First-principles data

a single Ni adatom on bare ZrN(100) | r2SCAN+rVV10 (remark: the program warned about an electronic state) | nearest-neighbor Zr distance at the saddle point of the minimum-barrier hop: 2.52 Å | transition-state height above the clean surface's topmost atom, for the lowest-barrier hop: 1.99 Å | atoms-in-molecules (AIM) charge at the saddle point of the minimum-barrier hop: -0.69 e | absolute Hirshfeld spin moment of the adatom at the saddle point of the easiest hop: 0.00 μB
Si adatom on Zr(0001) | PBEsol | nearest-neighbor Zr distance at the saddle point of the minimum-barrier hop: 2.59 Å | transition-state height above the clean surface's topmost atom, for the lowest-barrier hop: 1.82 Å | absolute Hirshfeld spin moment of the adatom at the saddle point of the easiest hop: 0.00 μB